Computed values

Crystal  System  Method  Isotropic ¹¹B hyperfine coupling a [MHz]  Axial ¹¹B hyperfine coupling b (A∥ = a + 2b) [MHz]  Net spin on the atom (in its Voronoi cell) [electrons]
c-boron nitride  nitrogen–boron divacancy (VN–VB), charge +2, spin 1, about C3v symmetry, nucleus: B with 4 N at 1.52 to 1.58 Å, 1.52 Å from the atom with the most spin, mean of 6 alike  PBEsol on HSE06 geometries  -5.22  1.35  0.004